We ran HSE06 on the (100) surface plane of Ag₂SeSnTe₂ (No. 36) (outermost layer Te, subsurface Ag, from the bulk band edges) and found that its E_vac − E_CBM is 4.75 eV.
When the (101) surface plane of AlMnSi (No. 107) (outermost layer a half layer of Si, subsurface Mn, from the bulk band edges) is calculated with HSE06, the E_vac − E_CBM is 3.00 eV.
We ran HSE06 on the (001) surface plane of O₇Sc₂V₂ (No. 2) (outermost layer O, subsurface ScO, from the bulk band edges) and found that its E_vac − E_CBM is 3.38 eV.
When the (310) surface of K3O(NO2) (I4cm) (ending in O over half a plane of N, O, K, K and K2O2, from the bulk band edges) is calculated with r2SCAN, the E_vac − E_CBM is 2.17 eV.
We ran r2SCAN+rVV10 on the (10-14) surface plane of As₄GeSe₇ (No. 164) (outermost layer Se, subsurface Se and GeAs₄Se₃, from the bulk band edges) and found that its E_vac − E_CBM is 4.34 eV.
When the (100) surface plane of ordered CuIn₀.₅Al₀.₅Se₀.₅S₁.₅ (No. 1) (outermost layer S, subsurface Al, from the bulk band edges) is calculated with r2SCAN, the E_vac − E_CBM is 4.43 eV.
When the (001) surface of RbFeP2O7 (P21/c) (ending in half a plane of O over half a plane of O and Rb, from the bulk band edges) is calculated with HSE06, the E_vac − E_CBM is 4.59 eV.
When the (112) surface plane of Ba₄OP₂ (No. 139) (outermost layer a half layer of O, subsurface P, from the bulk band edges) is calculated with r2SCAN+rVV10, the E_vac − E_CBM is 2.24 eV.
When the (001) surface plane of C₄H₁₆I₄N₂O₂Pb (No. 14) (outermost layer H, subsurface HI, from the bulk band edges) is calculated with r2SCAN+rVV10, the E_vac − E_CBM is 3.18 eV.
When the (112) surface plane of scheelite LaNbO₄ (outermost layer O, subsurface 2 O, from the bulk band edges) is calculated with r2SCAN, the E_vac − E_CBM is 2.68 eV.
When the (310) surface plane of Be₃Se₄Zn (No. 215) (outermost layer Be (out of Be₂Se₂), subsurface Se (out of ZnBeSe₂), Be₂Se (out of Be₂Se₂), BeSe₂ (out of ZnBeSe₂) and Be₂Se₂, from the bulk band edges) is calculated with HSE06, the E_vac − E_CBM is 2.95 eV.
When the (001) surface plane of Al₂MnSSe₃ (No. 1) (outermost layer a half layer of Al, subsurface SeS, from the bulk band edges) is calculated with r2SCAN, the E_vac − E_CBM is 4.68 eV.
We ran HSE06 on the (10-1) surface plane of Ca₂NbO₆Rh (No. 14) (outermost layer 2 O, subsurface O, from the bulk band edges) and found that its E_vac − E_CBM is 3.15 eV.
When the (100) surface plane of rock salt BaO (outermost layer BaO, subsurface BaO, from the bulk band edges) is calculated with r2SCAN, the E_vac − E_CBM is 0.74 eV. When BaO (Fm-3m) is measured, the electron affinity is 0.57 eV.
We ran r2SCAN on the (010) surface plane of Be₂Te₃Zn (No. 9) (outermost layer ZnBeTe, subsurface Te, from the bulk band edges) and found that its E_vac − E_CBM is 3.00 eV.
When the (101) surface plane of Na₂O₇V₂Zn (No. 113) (outermost layer O (out of 3 O), subsurface Na, 2 O (out of 3 O) and V, from the bulk band edges) is calculated with HSE06, the E_vac − E_CBM is 3.18 eV.
We ran r2SCAN+U on the (110) surface plane of O₈P₂Rb₂V (No. 19) (outermost layer O, subsurface RbO, from the bulk band edges) and found that its E_vac − E_CBM is 2.64 eV.
When the (01-12) surface of Rb2Pb(SeO4)2 (R-3m) (ending in O over Rb, from the bulk band edges) is calculated with r2SCAN, the E_vac − E_CBM is 2.18 eV.
When the (101) surface plane of CuMg₂O₈V₂ (No. 14) (outermost layer O (out of CuO₂), subsurface MgO, a half layer of O, V, O, CuO (out of CuO₂), O, V, MgO and 2 O, from the bulk band edges) is calculated with r2SCAN, the E_vac − E_CBM is 6.43 eV.
When the (11-2) surface of alpha-CaAlF5 (C2/c) (ending in F over F and F, from the bulk band edges) is calculated with r2SCAN, the E_vac − E_CBM is 1.17 eV.
When the (100) surface plane of Ba₂MnS₃ (No. 62) (outermost layer Ba, subsurface S (out of MnS), Ba, S, Mn (out of MnS) and S, from the bulk band edges) is calculated with HSE06, the E_vac − E_CBM is 0.26 eV.
When the (001) surface plane of BiGaPt₂Ti₂ (No. 122) (outermost layer a half layer of Pt, subsurface Ti, from the bulk band edges) is calculated with HSE06, the E_vac − E_CBM is 3.46 eV.
We ran r2SCAN on the (010) surface plane of ordered Ba₀.₂₅Sr₀.₇₅O (No. 65) (outermost layer BaSrO₂, subsurface Sr₂O₂, from the bulk band edges) and found that its E_vac − E_CBM is 0.06 eV.
We ran r2SCAN on the (001) surface plane of Ca₂O₆PtRh (No. 12) (outermost layer CaO, subsurface O, from the bulk band edges) and found that its E_vac − E_CBM is 3.45 eV.
We ran HSE06 on the (10-11) surface of BaSrTeSe (R3m) (ending in half a plane of Ba over Te, from the bulk band edges) and found that its E_vac − E_CBM is 1.90 eV.
We ran r2SCAN on the (111) surface of Zn2Ti3O8 (C2/m) (ending in O over O and Ti, from the bulk band edges) and found that its E_vac − E_CBM is 4.66 eV.
We ran HSE06 on the (01-12) surface plane of rhombohedral F₃Ga (outermost layer a half layer of F, subsurface F and Ga, from the bulk band edges) and found that its E_vac − E_CBM is 5.57 eV.
We ran r2SCAN+rVV10 on the (110) surface plane of ordered Cd₀.₅Zn₀.₅SnAs₂ (No. 82) (outermost layer As, subsurface CdSn, from the bulk band edges) and found that its E_vac − E_CBM is 4.87 eV.
We ran r2SCAN+rVV10 on the (001) surface plane of O₆Sn₃W (No. 15) (outermost layer O, subsurface Sn, from the bulk band edges) and found that its E_vac − E_CBM is 3.97 eV.
We ran r2SCAN on the (100) surface plane of tetragonal perovskite O₃SnTi (No. 99) (outermost layer TiO₂, subsurface SnO, from the bulk band edges) and found that its E_vac − E_CBM is 2.95 eV.
We ran HSE06 on the (01-1) surface plane of Gd₅O₂₄Y₁₁ (No. 1) (outermost layer O, subsurface GdO, O and Y₂O, from the bulk band edges) and found that its E_vac − E_CBM is 0.38 eV.
We ran r2SCAN on the (010) surface plane of Nb₂O₇Ti (No. 8) (outermost layer Nb2O7Ti, subsurface Nb2O7Ti, from the bulk band edges) and found that its E_vac − E_CBM is 5.06 eV.